| crystal | symmetry | case | theory | remark | result |
|---|---|---|---|---|---|
| cubic Ni (nickel) | #225 | step edge parallel to [010] between (100) terraces, unreconstructed, one layer high, from the vicinal (501) surface with terraces 8.7 Å wide | LDA on rescaled PBEsol geometries | the same calculation in r2SCAN+rVV10 missed its lab check | step formation energy per period 426 meV; step formation energy per length 124.4 meV/Å |
| cubic TiN (titanium nitride) | #225 | close-packed step with a square microfacet (A-step) on the Ti termination of the (111) surface, unreconstructed, one layer high, from the vicinal (223) surface with terraces 12.0 Å wide, lowest-energy edge termination in PBEsol at midway chemical potentials, whose least coordinated atom is N with 3 neighbours, with 1.3 more N atoms per period than the crystal and its terraces would have | GGA-PBEsol | the same calculation in r2SCAN+rVV10 missed its lab check; the unreconstructed terrace may be unstable against steps | step formation energy per period (chemical potentials midway between the pure elements' limits) -619 meV; step formation energy per length (chemical potentials midway between the pure elements' limits) -208.0 meV/Å; step formation energy per period (Ti-rich, at pure Ti's chemical potential) 1972 meV; step formation energy per period (N-rich, at pure N's chemical potential) -3211 meV |
| cubic Pt (platinum) | #225 | step edge parallel to [011] between (100) terraces, unreconstructed, one layer high, from the vicinal (3 -1 1) surface with terraces 4.2 Å wide | RPBE on rescaled PBEsol geometries | the same calculation in r2SCAN+rVV10 missed its lab check | step formation energy per period 72 meV; step formation energy per length 25.5 meV/Å |
| hexagonal Co (cobalt) | #194 | step edge parallel to [0001] between (10-10) terraces, unreconstructed, terrace ending in a close pair of planes, one layer high, from the vicinal (6-1-50) surface with terraces 13.5 Å wide, lowest-energy edge termination in PBEsol, whose least coordinated atom is Co with 7 neighbours | LDA on rescaled PBEsol geometries | the same calculation in r2SCAN+rVV10 missed its lab check | step formation energy per period 701 meV; step formation energy per length 178.8 meV/Å |